Calculated properties

Crystal  Case  Method  Remark  Result
amorphous Hf2Si2O5N2  reaction Hf-O + H2 → Hf-H + H-O of one molecule with one Hf-O bond, at one 2.21 Å bond picked for a low transition state, with the attacked Hf bonded to 6 O, and the leaving O to 3 Hf at angles of 99° and 137° to the bond  r²SCAN on r²SCAN+rVV10 geometries  the same calculation in r2SCAN+rVV10 missed its lab check on reaction energies; a learned potential made the glass; other bonds change too; the search is unsure in glasses with a metal; the attacked bond doesn't fully break  product-state energy with the free molecule plus empty glass as the zero of energy (negative = more stable) 0.33 eV
cubic Y₂O₃  Ca on the Y site (CaY), charge -1, on the Y site with 6 O at 2.28 Å, atom: O with 3 Y at 2.21 to 2.30 Å and 1 Ca at 2.37 Å, 2.4 Å from the defect  HSE06 ΔSCF on r²SCAN geometries  such values missed their lab check  ΔBE(O 1s) vs. defect-free bulk -0.57 eV
non-crystalline Ga-Zn oxide of metal composition Ga:Zn = 1:2  O atom (bonded to 4 Zn; 2.55 Å from the defect) at an O vacancy holding two H (charge 0; as two H on metals; the missing O was bonded to 4 Zn; nearest metals Zn at 1.6 Å, Zn at 1.8 Å, Zn at 2.3 Å, Zn at 2.6 Å and Zn at 3.4 Å)  r2SCAN  such values missed their lab check; a learned potential made the glass  ¹⁷O QCC (C_Q) -3.11 MHz; electric-field-gradient (EFG) asymmetry η 0.83
gaseous MoCp(allyl)(CO)2  name: (allyl)dicarbonyl(cyclopentadienyl)molybdenum  G0W0@ωB97X-D3(BJ)//ωB97X-D3(BJ)  not checked against measurements  binding energy of the occupied level numbered 1 from the HOMO, degenerate sets counted once 7.1 eV; binding energy of the occupied level numbered 2 from the HOMO, degenerate sets counted once 7.8 eV; binding energy of the occupied level numbered 3 from the HOMO, degenerate sets counted once 8.8 eV; binding energy of the occupied level numbered 4 from the HOMO, degenerate sets counted once 9.7 eV; binding energy of the occupied level numbered 5 from the HOMO, degenerate sets counted once 10.9 eV; binding energy of the occupied level numbered 6 from the HOMO, degenerate sets counted once 13.2 eV